Calculated properties

When a Ga atom (neighbours O at 1.83, 1.84 and 1.94 Å; H at 1.54 Å; nearest metal Ga at 2.91 Å; 1.54 Å from the defect) at interstitial H (charge -1; as H on metal; nearest metals Ga at 1.5 Å, Ga at 2.6 Å, Ga at 3.4 Å, Ga at 3.4 Å and Ga at 3.5 Å) in Ga<sub>2</sub>O<sub>3</sub> in the amorphous phase is calculated with r2SCAN ΔSCF (remark: not checked against measurements; a learned potential made the glass; usually not the lowest form at this charge; without the cell's charged background, about 0.2 eV higher per unit of positive charge), the Ga 2p BE shift vs. mean Ga BE of the defect-free film is -0.81 eV.
When a Ga atom (bonded to 1 O at 1.84 Å and 2 N at 1.85 Å; 2.0 Å from the defect's centre; 1.1 Å into the GaN from the interface) at an N vacancy (charge +3; 0.6 Å into the GaN from the interface) in a stack of (1-100) GaN capped with SiO<sub>2</sub> is calculated with HSE06 ΔSCF (remark: atoms' shifts narrowly missed their lab check; one small model of the interface; includes a wider rearrangement of the stack; atoms move off their sites; not converged with the cell's size), the Ga 2p binding energy shift with respect to the same atom without the defect is 2.17 eV.
When a Ga atom (neighbours O at 1.87, 1.92, 1.93, 1.95 and 1.95 Å; nearest metal Ga at 2.89 Å) in amorphous Ga-Zn oxide (Ga:Zn = 2:1) (defect-free, quenched sample 5) is calculated with r2SCAN ΔSCF (remark: not checked against measurements; a learned potential made the glass), the Ga 2p BE shift vs. mean Ga BE of the defect-free film is -0.28 eV.
When a Ga atom (with a share of the trapped electrons; neighbours O at 1.82, 1.85, 1.90 and 1.91 Å; nearest metal Ga at 2.80 Å; 2.4 Å from the defect) at an O vacancy (charge 0; the missing O was bonded to 3 Ga; nearest metals Ga at 1.5 Å, Ga at 1.8 Å, Ga at 2.4 Å, Zn at 3.2 Å and Ga at 3.5 Å) in gallium zinc oxide (amorphous, 5 Ga per 1 Zn) is calculated with HSE06 ΔSCF on r2SCAN geometries (remark: not checked against measurements; a learned potential made the glass), the Ga 2p BE shift vs. mean Ga BE of the defect-free film is 0.04 eV.
We ran r2SCAN ΔSCF on a Ga atom (with a share of the trapped electrons; neighbours O at 1.96, 2.00 and 2.15 Å; nearest metal In at 2.96 Å; 3.25 Å from the defect) at an O vacancy holding one H (charge -1; as H on metal; the missing O was bonded to 3 Ga; nearest metals Ga at 2.0 Å, Ga at 2.2 Å, Ga at 2.2 Å, Ga at 3.4 Å and In at 3.5 Å) in amorphous In-Ga oxide (In:Ga = 1:5) (remark: not checked against measurements; a learned potential made the glass; it may ionize in a larger cell; metals trap two of the electrons, and in HSE06 such forms are almost never as stable as charge +1; without the cell's charged background, about 0.2 eV higher per unit of positive charge) and found that its Ga 2p BE shift vs. mean Ga BE of the defect-free film is -0.85 eV.
We ran r2SCAN ΔSCF on a Ga atom (with a share of the trapped electrons; neighbours O at 1.93, 1.96 and 2.01 Å; nearest metal Zn at 2.57 Å; 1.7 Å from the defect) at an O vacancy holding one H (charge -1; as H on metal; the missing O was bonded to 1 Ga and 3 Zn; nearest metals Zn at 1.3 Å, Ga at 1.7 Å, Zn at 2.0 Å, Zn at 2.1 Å and Zn at 3.2 Å) in gallium zinc oxide (amorphous, 1 Ga per 2 Zn) (remark: not checked against measurements; a learned potential made the glass; it may ionize in a larger cell; metals trap two of the electrons, and in HSE06 such forms are almost never as stable as charge +1; without the cell's charged background, about 0.2 eV higher per unit of positive charge) and found that its Ga 2p BE shift vs. mean Ga BE of the defect-free film is -0.67 eV.
When a Ga atom (neighbours O at 1.87, 1.89, 1.90, 1.91 and 2.34 Å; nearest metal Ga at 2.86 Å) in amorphous In-Ga oxide (In:Ga = 1:2) (defect-free, quenched sample 5) is calculated with LAK ΔSCF on r2SCAN geometries (remark: not checked against measurements; a learned potential made the glass), the Ga 2p BE shift vs. mean Ga BE of the defect-free film is 0.15 eV.
When a Ga atom (neighbours O at 1.80, 1.88, 1.88 and 1.88 Å; nearest metal Zn at 2.96 Å) in gallium zinc oxide (amorphous, 1 Ga per 1 Zn) (pristine, quenched model 7) is calculated with r2SCAN ΔSCF (remark: not checked against measurements; a learned potential made the glass), the Ga 2p BE shift vs. mean Ga BE of the defect-free film is -0.14 eV.